First-principles data

Compound & Space group & System & Method & Result \\
\hline
Ir2BeGa & Fm-3m & interstitial Co & r²SCAN & change of the cell's net moment with one Co atom added 2.48 μB \\
Y3GaO & Cmcm & (110) surface & r2SCAN+rVV10 & surface energy 1.30 J/m2 \\